{"formula": "monoclinic C4HfNb5", "sg": "C2/m, no. 12", "case": "(001) surface, Nb-terminated, with Nb and C beneath and, on the other side, Nb-terminated, with C and Nb beneath", "xc": "r²SCAN", "average surface formation energy [J m-2]": 2.91, "directionally averaged mean tensile surface stress f [N/m]": 1.0}
{"formula": "trigonal Cr2Mn3Te8", "sg": "P-3m1, no. 164", "case": "(0001) surface, terminated by 3 Te, with Te beneath and, on the other side, Cr-terminated, with 3 Te beneath", "xc": "r2SCAN+rVV10", "average surface formation energy [J m-2]": 0.47, "directionally averaged mean tensile surface stress f [N/m]": 0.5}
{"formula": "tetragonal Al4ScY3", "sg": "P4/mmm, no. 123", "case": "(001) surface, Al-terminated, with Y, Al, Y, Al and Sc beneath and, on the other side, Y-terminated, with Al and Sc beneath", "xc": "r²SCAN", "average surface formation energy [J m-2]": 1.46, "directionally averaged mean tensile surface stress f [N/m]": 0.7}
{"formula": "tetragonal As2La4Si", "sg": "I-42d, no. 122", "case": "(101) surface, terminated by half a layer of As, with LaAs beneath", "xc": "r2SCAN+rVV10", "average surface formation energy [J m-2]": 1.10, "directionally averaged mean tensile surface stress f [N/m]": 0.2}
{"formula": "rhombohedral P3STe4Y8", "sg": "R-3m, no. 166", "case": "(01-12) surface, terminated by 2 Y, with PTe2S beneath and, on the other side, terminated by 2 Y, with P2Te2 beneath", "xc": "r2SCAN+rVV10", "average surface formation energy [J m-2]": 0.80, "directionally averaged mean tensile surface stress f [N/m]": 1.4}
{"formula": "Ba4InIr3O12", "sg": "C2/m", "case": "(20-1) surface, ending in In over Ba and, on the other side, ending in Ba over O", "xc": "r²SCAN", "average surface formation energy [J m-2]": 0.85, "directionally averaged mean tensile surface stress f [N/m]": 0.4}
{"formula": "tetragonal AlRh2Ti", "sg": "I4/mmm, no. 139", "case": "(101) surface, terminated by half a layer of Rh, with Ti beneath and, on the other side, terminated by half a layer of Rh, with Al beneath", "xc": "r²SCAN", "average surface formation energy [J m-2]": 2.44, "directionally averaged mean tensile surface stress f [N/m]": 2.4}
{"formula": "rhombohedral C3NTa6", "sg": "R3, no. 146", "case": "(10-10) surface, C3NTa6-terminated, with C3NTa6 beneath", "xc": "r²SCAN", "average surface formation energy [J m-2]": 3.46, "directionally averaged mean tensile surface stress f [N/m]": 0.4}
{"formula": "layered perovskite distrontium ruthenate", "sg": "I4/mmm, no. 139", "case": "(101) surface, O-terminated, with Sr beneath and, on the other side, Sr-terminated, with O beneath", "xc": "r²SCAN", "average surface formation energy [J m-2]": 1.30, "directionally averaged mean tensile surface stress f [N/m]": 1.1}
{"formula": "ScRh3C", "sg": "Pm-3m", "case": "(110) surface, ending in ScRhC over 2 Rh and, on the other side, ending in 2 Rh over ScRhC", "xc": "r²SCAN", "average surface formation energy [J m-2]": 2.30, "directionally averaged mean tensile surface stress f [N/m]": 2.9}
{"formula": "monoclinic barium iridate", "sg": "C2/m, no. 12", "case": "(20-1) surface, terminated by 2 O (out of IrO2), with Ir beneath and, on the other side, terminated by Ir (out of IrO2), with BaO beneath", "xc": "r²SCAN", "average surface formation energy [J m-2]": 0.99, "directionally averaged mean tensile surface stress f [N/m]": 0.5}
{"formula": "L12 Ni3Pt", "sg": "Pm-3m", "case": "(110) surface, ending in NiPt over 2 Ni and, on the other side, ending in 2 Ni over NiPt", "xc": "r²SCAN", "average surface formation energy [J m-2]": 2.25, "directionally averaged mean tensile surface stress f [N/m]": 1.4}
{"formula": "hexagonal AlN3Zr4", "sg": "P6_3/mmc, no. 194", "case": "(10-11) surface, Al-terminated, with Zr, Zr, N, ZrN, Al (out of AlZr), N, Zr (out of AlZr), Zr, Zr (out of ZrN), Zr, N, N, N and ZrN beneath and, on the other side, Zr-terminated, with N (out of ZrN), Al (out of AlZr), Zr, Zr, Zr, N, N, ZrN, AlZr, N and Zr beneath", "xc": "r²SCAN", "average surface formation energy [J m-2]": 2.00, "directionally averaged mean tensile surface stress f [N/m]": 2.9}
{"formula": "rhombohedral AgAl2Zn", "sg": "R-3m, no. 166", "case": "(0001) surface, Zn-terminated, with Al beneath and, on the other side, Al-terminated, with Ag beneath", "xc": "r²SCAN", "average surface formation energy [J m-2]": 1.10, "directionally averaged mean tensile surface stress f [N/m]": 4.6}
{"formula": "tetragonal CaCoN", "sg": "P4_2/mmc, no. 131", "case": "(101) surface, Co-terminated, with Ca beneath and, on the other side, Ca-terminated, with CoN2 beneath", "xc": "r²SCAN", "average surface formation energy [J m-2]": 1.45, "directionally averaged mean tensile surface stress f [N/m]": 1.8}
{"formula": "orthorhombic C2CoLu", "sg": "Amm2, no. 38", "case": "(011) surface, Lu-terminated, with C beneath and, on the other side, Co-terminated, with C beneath", "xc": "r²SCAN", "average surface formation energy [J m-2]": 2.54, "directionally averaged mean tensile surface stress f [N/m]": 1.6}
{"formula": "hexagonal LaSi10", "sg": "P6_3/mmc, no. 194", "case": "(11-20) surface, terminated by 2 Si, with Si beneath and, on the other side, LaSi4-terminated, with 2 Si beneath", "xc": "r²SCAN", "average surface formation energy [J m-2]": 0.80, "directionally averaged mean tensile surface stress f [N/m]": 1.2}
{"formula": "tetragonal Ge2MgSrZn", "sg": "I-4m2, no. 119", "case": "(101) surface, terminated by half a layer of Sr, with Mg beneath and, on the other side, terminated by half a layer of Sr, with Zn beneath", "xc": "r²SCAN", "average surface formation energy [J m-2]": 0.84, "directionally averaged mean tensile surface stress f [N/m]": 0.5}
{"formula": "tetragonal Nb5Ta3", "sg": "P4/mmm, no. 123", "case": "(100) surface, TaNb3-terminated, with Ta2Nb2 beneath and, on the other side, Ta2Nb2-terminated, with TaNb3 beneath", "xc": "r²SCAN", "average surface formation energy [J m-2]": 2.52, "directionally averaged mean tensile surface stress f [N/m]": 0.4}
{"formula": "tetragonal AlSi3Sr2Zn4", "sg": "P-4m2, no. 115", "case": "(100) surface, SrZn2AlSi-terminated, with SrZn2Si2 beneath and, on the other side, SrZn2Si2-terminated, with SrZn2AlSi beneath", "xc": "r²SCAN", "average surface formation energy [J m-2]": 0.91, "directionally averaged mean tensile surface stress f [N/m]": 1.5}
{"formula": "hexagonal Mn3Nb2Ni", "sg": "P6_3/mmc, no. 194", "case": "(10-11) surface, terminated by 2 Mn, with Ni beneath and, on the other side, Nb-terminated, with NbMn beneath", "xc": "r²SCAN", "average surface formation energy [J m-2]": 2.34, "directionally averaged mean tensile surface stress f [N/m]": 0.9}
{"formula": "tetragonal N2ScTi", "sg": "P4/mmm, no. 123", "case": "(001) surface, ScN-terminated, with TiN beneath and, on the other side, TiN-terminated, with ScN beneath", "xc": "r²SCAN", "average surface formation energy [J m-2]": 1.47, "directionally averaged mean tensile surface stress f [N/m]": 3.1}
{"formula": "tetragonal GaIrPdSnSr", "sg": "P4/nmm, no. 129", "case": "(001) surface, Sr-terminated, with Ir beneath and, on the other side, Sn-terminated, with 2 Pd beneath", "xc": "r²SCAN", "average surface formation energy [J m-2]": 1.01, "directionally averaged mean tensile surface stress f [N/m]": 1.3}
{"formula": "pyrochlore yttrium hafnate", "case": "(211) surface, terminated by half a layer of YHfO, with O beneath", "xc": "r²SCAN", "average surface formation energy [J m-2]": 1.60, "occupied surface-state energy relative to the VBM [eV]": 0.59, "unoccupied surface-state depth (E_c − E_ss) [eV]": 1.44, "directionally averaged mean tensile surface stress f [N/m]": 0.9}